r2SCAN+rVV10 run on one Re atom on free-standing monolayer 1T-ZrS2 with two S vacancies, one in each face and as close as they can be, at the transition state for passing through (remark: the spin state depends on the k-mesh) finished: Hirshfeld moment of Re = 0.75 μB, net spin moment = 1 μB